DFT results

[r2SCAN] amorphous InGaZnO4 of low density (5.53 g/cm³), Ga atom (bonded to 4 O; 3.02 Å from the defect) at an O vacancy (charge +2; the missing O was bonded to 2 In and 2 Ga; nearest metals In at 2.3 Å, Ga at 2.5 Å, In at 2.6 Å, Ga at 3.0 Å and Ga at 3.3 Å) (remark: not checked against measurements; a learned potential made the glass; without the cell's charged background, about 0.2 eV higher per unit of positive charge; with the core hole its sign may differ): initial-state Ga 1s binding-energy shift (relative to its element's mean in the defect-free film) = -0.04 eV, initial-state Ga 1s binding-energy shift (relative to the same atom without the defect) = 0.01 eV
[r2SCAN] amorphous In-Ga-Zn-O (In:Ga:Zn = 1:3:6), Ga atom (with a share of the trapped electrons; neighbours O at 1.86, 1.89 and 1.91 Å; nearest metal Ga at 2.50 Å; 1.34 Å from the defect) at an O vacancy (charge 0; the missing O was bonded to 2 Ga and 1 Zn; nearest metals Ga at 1.3 Å, Ga at 1.7 Å, Zn at 2.3 Å, Ga at 3.1 Å and Zn at 3.1 Å) (remark: not checked against measurements; a learned potential made the glass; with the core hole its sign may differ): initial-state Ga 1s binding-energy shift (relative to its element's mean in the defect-free film) = 0.07 eV, initial-state Ga 1s binding-energy shift (relative to the same atom without the defect) = 0.10 eV
[r2SCAN] amorphous Ga-Zn oxide (Ga:Zn = 1:1), Ga atom (bonded to 4 O; 3.28 Å from the defect) at an O vacancy (charge 0; the missing O was bonded to 2 Ga and 1 Zn; nearest metals Ga at 1.4 Å, Zn at 1.8 Å, Ga at 2.1 Å, Ga at 3.3 Å and Zn at 3.3 Å) (remark: not checked against measurements; a learned potential made the glass; with the core hole its sign may differ): initial-state Ga 1s binding-energy shift (relative to its element's mean in the defect-free film) = 0.07 eV, initial-state Ga 1s binding-energy shift (relative to the same atom without the defect) = -0.11 eV
[r2SCAN] amorphous In-Ga-Zn oxide (In:Ga:Zn = 1:4:1), Ga atom (bonded to 4 O; 3.54 Å from the defect) at an O vacancy holding one H (charge -1; as H on metal; the missing O was bonded to 3 Ga; nearest metals Ga at 1.5 Å, Ga at 1.6 Å, Ga at 2.1 Å, Ga at 2.7 Å and Ga at 3.4 Å) (remark: not checked against measurements; a learned potential made the glass; metals trap two of the electrons, and in HSE06 such forms are almost never as stable as charge +1; without the cell's charged background, about 0.2 eV higher per unit of positive charge; with the core hole its sign may differ): initial-state Ga 1s binding-energy shift (relative to its element's mean in the defect-free film) = -0.13 eV, initial-state Ga 1s binding-energy shift (relative to the same atom without the defect) = -0.50 eV
[r2SCAN] amorphous In-Ga-Zn-O (In:Ga:Zn = 3:1:2), Ga atom (bonded to 4 O; 3.89 Å from the defect) at an O vacancy (charge 0; the missing O was bonded to 2 In and 1 Ga; nearest metals In at 1.7 Å, In at 2.3 Å, Ga at 2.4 Å, Ga at 3.1 Å and Zn at 3.5 Å) (remark: not checked against measurements; a learned potential made the glass; it may ionize in a larger cell; with the core hole its sign may differ): initial-state Ga 1s binding-energy shift (relative to its element's mean in the defect-free film) = -0.29 eV, initial-state Ga 1s binding-energy shift (relative to the same atom without the defect) = -0.11 eV
[r2SCAN] amorphous In-Ga-Zn-O (In:Ga:Zn = 4:2:3), Ga atom (bonded to 4 O; 3.72 Å from the defect) at an O vacancy (charge +2; the missing O was bonded to 2 In, 1 Ga and 1 Zn; nearest metals Ga at 2.0 Å, In at 2.1 Å, In at 2.5 Å, Zn at 2.6 Å and Zn at 3.2 Å) (remark: not checked against measurements; a learned potential made the glass; without the cell's charged background, about 0.2 eV higher per unit of positive charge; with the core hole its sign may differ): initial-state Ga 1s binding-energy shift (relative to its element's mean in the defect-free film) = -0.01 eV, initial-state Ga 1s binding-energy shift (relative to the same atom without the defect) = 0.20 eV
[r2SCAN] a-InGaO (In:Ga = 1:1), Ga atom (bonded to 4 O; 1.87 Å from the defect) at an O vacancy (charge +2; the missing O was bonded to 1 In and 2 Ga; nearest metals Ga at 1.9 Å, In at 2.5 Å, Ga at 2.7 Å, In at 3.4 Å and Ga at 3.5 Å) (remark: not checked against measurements; a learned potential made the glass; includes a lasting rearrangement of the glass; without the cell's charged background, about 0.2 eV higher per unit of positive charge; with the core hole its sign may differ): initial-state Ga 1s binding-energy shift (relative to its element's mean in the defect-free film) = -0.13 eV, initial-state Ga 1s binding-energy shift (relative to the same atom without the defect) = -0.37 eV
[r2SCAN] amorphous In-Ga-Zn-O (In:Ga:Zn = 2:3:1), Ga atom (bonded to 4 O; 2.61 Å from the defect) at interstitial H (charge +1; as a hydroxyl; nearest metals Ga at 2.4 Å, In at 2.4 Å, Zn at 2.5 Å, Ga at 2.6 Å and Ga at 2.9 Å) (remark: not checked against measurements; a learned potential made the glass; without the cell's charged background, about 0.2 eV higher per unit of positive charge; with the core hole its sign may differ): initial-state Ga 1s binding-energy shift (relative to its element's mean in the defect-free film) = 0.09 eV, initial-state Ga 1s binding-energy shift (relative to the same atom without the defect) = 0.07 eV
[r2SCAN] a-InGaO (In:Ga = 1:5), Ga atom (bonded to 4 O; 2.55 Å from the defect) at interstitial H (charge +1; as a hydroxyl; nearest metals Ga at 2.4 Å, Ga at 2.5 Å, In at 2.7 Å, Ga at 2.8 Å and Ga at 3.0 Å) (remark: not checked against measurements; a learned potential made the glass; without the cell's charged background, about 0.2 eV higher per unit of positive charge; with the core hole its sign may differ): initial-state Ga 1s binding-energy shift (relative to its element's mean in the defect-free film) = -0.05 eV, initial-state Ga 1s binding-energy shift (relative to the same atom without the defect) = 0.14 eV
[r2SCAN] amorphous In-Ga-Zn-O (In:Ga:Zn = 4:1:1), Ga atom (bonded to 4 O; 3.38 Å from the defect) at interstitial H (charge -1; as H on metal; nearest metals In at 1.7 Å, In at 2.1 Å, In at 3.1 Å, Ga at 3.2 Å and Ga at 3.4 Å) (remark: not checked against measurements; a learned potential made the glass; usually not the lowest form at this charge; without the cell's charged background, about 0.2 eV higher per unit of positive charge; with the core hole its sign may differ): initial-state Ga 1s binding-energy shift (relative to its element's mean in the defect-free film) = -0.14 eV, initial-state Ga 1s binding-energy shift (relative to the same atom without the defect) = -0.08 eV
[r2SCAN] amorphous Ga2O3, Ga atom (bonded to 6 O; 3.85 Å from the defect) at an O vacancy holding one H (charge +1; as H on metal; the missing O was bonded to 3 Ga; nearest metals Ga at 1.7 Å, Ga at 2.5 Å, Ga at 2.6 Å, Ga at 3.6 Å and Ga at 3.6 Å) (remark: not checked against measurements; a learned potential made the glass; includes a lasting rearrangement of the glass; without the cell's charged background, about 0.2 eV higher per unit of positive charge; with the core hole its sign may differ): initial-state Ga 1s binding-energy shift (relative to its element's mean in the defect-free film) = -0.44 eV, initial-state Ga 1s binding-energy shift (relative to the same atom without the defect) = 0.06 eV
[r2SCAN] a-GaZnO (Ga:Zn = 5:1), Ga atom (bonded to 5 O; 3.40 Å from the defect) at an O vacancy holding one H (charge +1; as H on metal; the missing O was bonded to 2 Ga and 1 Zn; nearest metals Ga at 1.9 Å, Ga at 2.0 Å, Ga at 3.2 Å, Ga at 3.3 Å and Zn at 3.5 Å) (remark: not checked against measurements; a learned potential made the glass; without the cell's charged background, about 0.2 eV higher per unit of positive charge; with the core hole its sign may differ): initial-state Ga 1s binding-energy shift (relative to its element's mean in the defect-free film) = 0.04 eV, initial-state Ga 1s binding-energy shift (relative to the same atom without the defect) = 0.04 eV
[r2SCAN] amorphous In-Ga-Zn-O (In:Ga:Zn = 1:3:2), Ga atom (bonded to 4 O; 3.44 Å from the defect) at an O vacancy (charge 0; the missing O was bonded to 1 In, 1 Ga and 2 Zn; nearest metals Ga at 1.5 Å, Zn at 1.5 Å, Zn at 2.3 Å, In at 2.7 Å and Ga at 3.4 Å) (remark: not checked against measurements; a learned potential made the glass; with the core hole its sign may differ): initial-state Ga 1s binding-energy shift (relative to its element's mean in the defect-free film) = 0.32 eV, initial-state Ga 1s binding-energy shift (relative to the same atom without the defect) = 0.04 eV
[r2SCAN] a-InGaO (In:Ga = 2:1), Ga atom (bonded to 4 O; 2.37 Å from the defect) at interstitial H (charge -1; as a hydroxyl; nearest metals Ga at 2.4 Å, In at 2.4 Å, Ga at 2.4 Å, In at 2.7 Å and Ga at 2.7 Å) (remark: not checked against measurements; a learned potential made the glass; the structure isn't a minimum in HSE06; metals trap two of the electrons, and in HSE06 such forms are almost never as stable as charge +1; without the cell's charged background, about 0.2 eV higher per unit of positive charge; with the core hole its sign may differ): initial-state Ga 1s binding-energy shift (relative to its element's mean in the defect-free film) = 0.57 eV, initial-state Ga 1s binding-energy shift (relative to the same atom without the defect) = 0.26 eV
[r2SCAN] amorphous In-Ga-Zn oxide (In:Ga:Zn = 1:1:2), Ga atom (bonded to 4 O; 3.69 Å from the defect) at an O vacancy (charge 0; the missing O was bonded to 2 Ga and 1 Zn; nearest metals Ga at 1.5 Å, Ga at 1.8 Å, Ga at 3.2 Å, Zn at 3.3 Å and Zn at 3.4 Å) (remark: not checked against measurements; a learned potential made the glass; includes a lasting rearrangement of the glass; with the core hole its sign may differ): initial-state Ga 1s binding-energy shift (relative to its element's mean in the defect-free film) = 0.12 eV, initial-state Ga 1s binding-energy shift (relative to the same atom without the defect) = 0.26 eV
[r2SCAN] amorphous In-Ga-Zn oxide (In:Ga:Zn = 2:1:1), Ga atom (bonded to 4 O; 2.35 Å from the defect) at interstitial H (charge -1; as H on metal; nearest metals In at 1.8 Å, Ga at 2.4 Å, In at 2.6 Å, In at 3.2 Å and Zn at 3.4 Å) (remark: not checked against measurements; a learned potential made the glass; usually not the lowest form at this charge; includes a lasting rearrangement of the glass; without the cell's charged background, about 0.2 eV higher per unit of positive charge; with the core hole its sign may differ): initial-state Ga 1s binding-energy shift (relative to its element's mean in the defect-free film) = 0.01 eV, initial-state Ga 1s binding-energy shift (relative to the same atom without the defect) = 0.16 eV